Simulation summary

Q: What does r2SCAN+rVV10 give for Sr5Bi2OTe in P4/mmm?
A: The E_form is -1.79 eV/atom.

Q: What does N12 give for orthorhombic ZnGaSnBi3 in Imm2, no. 44?
A: The near-Fermi-level density of states (DOS, window half-width ≈ 0.2 eV) is 0.158 states/eV per atom.

Task: estimate the rMS-RPBEl result for ZrTiFe2Ir2Ga2 in P-4m2.
Answer: calculated band gap E_g 0.29 eV

Q: What does rev-vdW-DF2 give for orthorhombic PbClI in Pnma, no. 62 (remark: doubtful)?
A: The harmonic mean of the directional hole effective masses is 1.695 m0.

Task: estimate the DFT-r2SCAN result for tetragonal Co2Ni9As in P4/mmm, no. 123 (-0.8% (001) biaxial strain).
Answer: near-Fermi-level density of states (DOS, window half-width ≈ 0.4 eV) 0.955 states/eV per atom, spin polarisation near the Fermi level -65.78 % and largest on-site spin moment 2.018 Bohr magnetons

Q: What does r2SCAN+SOC give for orthorhombic V5CuC2 in Immm, no. 71?
A: The near-Fermi-level density of states (DOS, window half-width ≈ 0.2 eV) is 0.611 states/eV per atom.

Task: estimate the BLYP result for monoclinic CdSnZn2Te4 in C2/m, no. 12.
Answer: near-Fermi-level density of states (DOS, window half-width ≈ 0.2 eV) 0.157 states/eV per atom

Task: estimate the DFT-PBEsol result for cubic SrGeH6 in Fm-3m, no. 225.
Answer: isotropic shear modulus μ (Hill approximation) 11.43 GPa, Young's modulus E in the Hill approximation 30.12 GPa, C11 71.55 GPa, C12 5.64 GPa and C44 4.55 GPa

Q: What does DFT-HSE06 give for NbWSe5 in P21/m?
A: The calculated band gap E_g is 0.00 eV.

Q: What does DFT-r2SCAN give for orthorhombic V2Al in Cmcm, no. 63 (remark: without LO-TO splitting)?
A: The highest optical phonon frequency at Γ is 392 1/cm.

Task: estimate the PET-OMat-S (machine-learned potential) result for trigonal Cu7Pd2 in P-31m, no. 162.
Answer: isotropic shear modulus μ (Hill approximation) 50.37 GPa, Young's modulus E in the Hill approximation 135.8 GPa, C11 228.1 GPa, C12 115.7 GPa, C13 99.96 GPa and C33 252.5 GPa

Task: estimate the vdW-DF-C09 result for hexagonal Hf3IrAu2Al3 in P-62m, no. 189 (P = 12 GPa).
Answer: near-Fermi-level density of states (DOS, window half-width ≈ 0.2 eV) 0.467 states/eV per atom

Task: estimate the DFT-r2SCAN result for LaLuAu2O6 in R32.
Answer: E_form -1.74 eV/atom

Q: What does PET-OMAD-S (machine-learned potential) give for tetragonal BaRu2SbP in I4mm, no. 107?
A: The bulk modulus is 75 GPa.

Q: What does DFT-HSE06 give for trigonal Pd2AuAgSn4 in P-3m1, no. 164?
A: The E_form is -0.35 eV/atom.

Task: estimate the MS0 result for trigonal MgYRh2Si2 in P-3m1, no. 164.
Answer: near-Fermi-level density of states (DOS, window half-width ≈ 0.2 eV) 0.394 states/eV per atom